Calculated properties

We ran HSE06 hybrid DFT on MgAuSn (F-43m, no. 216) (on the lattice of MgCuSn) and found that its density of states within about 0.2 eV of the Fermi energy is 0.273 states/eV per atom and its mean Fermi velocity ⟨v_F⟩ is 12.36 10⁵ m/s.
We ran optPBE-vdW on Zr4V3CrGe4 (C2/m, no. 12) (at 5 GPa) and found that its density of states within about 0.4 eV of the Fermi energy is 0.538 states/eV per atom.
We ran GGA-PBEsol on NiAu4Cd (P4/mmm) and found that its density of states within about 0.2 eV of the Fermi energy is 0.440 states/eV per atom.
We ran DFT-LDA on Sn2NiF6 (P-3, no. 147) and found that its maximum atom-resolved spin moment is 1.611 Bohr magnetons and its hole effective mass (harmonic mean over directions) is 3.841 m₀.
We ran TM on Y2TiInN (P4/mmm) (on the lattice of Y2HfInN) and found that its density of states within about 0.2 eV of the Fermi energy is 0.561 states/eV per atom, its near-E_F spin polarization is 16.87 % and its maximum atom-resolved spin moment is 0.837 Bohr magnetons.
We ran PET-OMat-S (machine-learned potential) on ZrCoNiSi2 (I-4m2, no. 119) (+2% uniaxial strain along [001]) (remark: without LO-TO splitting) and found that its highest phonon wavenumber at q = 0 (without LO–TO splitting) is 472 cm-1.
When GeVTe3 (R-3, no. 148) (on the lattice of GeCrTe3) is calculated with rVV10, the total magnetic moment per atom is 0.40 μB/atom.
When GeSSe (I2_12_12_1, no. 24) is calculated with GGA-PBEsol, the m_e* is 0.51 m₀.
When yttrium sulfide (C2/m, no. 12) is calculated with M08-HX, the computed min. direct gap is 5.104 eV. In experiments on Y2S3 (monoclinic, P21/m), the band gap is 2.58 eV.
When chlorogermane (Cmc2_1, no. 36) (at 6 GPa) is calculated with rev-vdW-DF2, the min. optical phonon freq. at Γ (imag. as negative) is 66.99 cm-1.
We ran r2SCAN meta-GGA on Li3AlGa2O6 (C2/m, no. 12) and found that its transverse sound velocity v_t of the polycrystalline aggregate is 4.535 km/s and its Debye temperature from elastic wave velocities is 732.0 K.
When Sr3PdAl3Ge2 (P-62m, no. 189) (on the lattice of Ca3PdAl3Ge2) is calculated with GGA-PBEsol, the room-temperature resistivity is 41.3 micro-ohm cm.
When TaAu (Pm-3m, no. 221) (1 + 1 superlattice) is calculated with r2SCAN meta-GGA, the heat of formation is 0.22 eV per atom.
When AlBN2 (P3m1, no. 156) (+2.25% shear strain between [11-20] and [1-100]) is calculated with SCAN+rVV10, the energy relative to the unstrained structure is 1.771 meV atom⁻¹ and the tangential stress is 3.013 GPa.
We ran r2SCAN meta-GGA on Li2CaSi (F-43m, no. 216) and found that its crystallographic density D_x is 1.712 g/cm³, its mean nearest-neighbor separation is 2.956 Å, its cell parameter a is 6.827 Å and its average distance from the Ca site to its 8 nearest neighbors is 2.956 Å.
We ran GGA-PBEsol on NbNi2 (C2/m) and found that its density of states within about 0.4 eV of the Fermi energy is 0.753 states/eV per atom and its highest zone-center phonon frequency of the computed cell is 282.7 cm-1.
We ran HSE06 hybrid DFT on PbZnSeTe (P3m1, no. 156) (on the lattice of CdZnSeTe) and found that its computed band gap is 0.71 eV.
When barium thiosilicate (P2_1/m, no. 11) is calculated with SevenNet-l3i5 (machine-learned potential) (remark: without LO-TO splitting), the highest phonon wavenumber at q = 0 (without LO–TO splitting) is 499 cm-1.
We ran GGA-PBEsol on Fr2BaCl4 (I4/mmm, no. 139) and found that its m_e* is 0.41 m₀.
When magnesium dititanate (Cmcm, no. 63) (on the lattice of MgCr2O5) is calculated with r2SCAN meta-GGA, the min. optical phonon freq. at Γ (imag. as negative) is -148.0 cm-1.
When Fe4AlGa3Ge4 (I4mm, no. 107) is calculated with HSE06 hybrid DFT, the v_L (polycrystal) is 6.153 km/s, the transverse sound velocity v_t of the polycrystalline aggregate is 3.635 km/s and the Debye temperature from elastic wave velocities is 497.1 K.
We ran optPBE-vdW on TaVSi (Imma) and found that its heat of formation is -0.39 eV per atom.
When CaMgAl4 (F-43m, no. 216) is calculated with GGA-PBEsol, the room-temperature resistivity is 12.4 micro-ohm cm.
When MgZn2Se3 (I-4m2, no. 119) (-2% biaxial strain in the (001) plane) is calculated with RS-DDH, the computed min. direct gap is 2.858 eV.